[r2SCAN+rVV10] Sb2O3(100) with an Al(111) overlayer (remark: this method failed its lab check): work of separation = 0.24 J m-2, effective work of adhesion min(W_sep, 2γ_metal) = 0.24 J m-2, angle of contact = 140 °
[r2SCAN+rVV10] rhombohedral LaAlO3(01-12) covered by t-ZrO2(100): work of separation = 1.86 J m-2, minimum distance across the interface d_min = 1.98 Å, dipole-induced potential shift at the interface = 1.52 eV